First-principles data

gaseous PdH(hfac), name: (hexafluoroacetylacetonato)hydridopalladium | B2GP-PLYP-D3(BJ)//ωB97X-D3(BJ) (remark: not checked against measurements; spin-contaminated) | vertical ionisation energy (VIE) 9.86 eV